Simulation summary

- alpha-aluminum oxide in R-3c, Y–C defect pair (Y(Al)–C(Al)), lowest-energy structure taken separately for each charge: DD-r²SCAN (remark: the supercell may bias an open shell's anisotropy; not checked against measurements) rate of change of formation energy with (001) in-plane biaxial tensile strain at charge 0 -234 meV/%, strain sensitivity of the defect formation energy under [100] uniaxial tensile stress, signed minimum over orientations (q = 0) -123 meV/%, highest slope of formation energy vs. tensile strain among defect orientations, uniaxial stress along [100], charge 0 -37 meV/%